Computed values

Compound	Case	Theory	Density of states within about 0.4 eV of the Fermi level [states/eV per atom]	Spin polarisation near the Fermi level [%]	Net spin moment of the cell [μB]	Largest spin moment on one atom [μB]
full-Heusler MnFe2Si	point defect Pd(Fe), sublattice concentration 1/16	DFT (PBEsol)	0.822	79.78	26.01	2.527